Simulation summary

When NaSmGeO4 (Pnma) is calculated with a fit to the RPA's screening (on r2SCAN's bands), the inverse range of the dielectric screening is 1.33 Å⁻¹. When CsLa$_2$I$_7$ (Cmmm, no. 65) is calculated with G0W0@r2SCAN, the calculated G0W0 band gap is 3.87 eV.